Q: What does r2SCAN meta-GGA give for In diffusion along the coincidence interface of Ir(111) with Ti-terminated TiN(111) (matched at 16:13 surface cells, rotated by 13.9°, TiN strained by 0.8% and 0.8%) (remark: this method missed its lab check; an idealized interface; metastable, as the host can rebuild around the defect)?
A: The excess energy of the In_Ir–V_Ir defect complex over the most favorable In state there is 1.01 eV.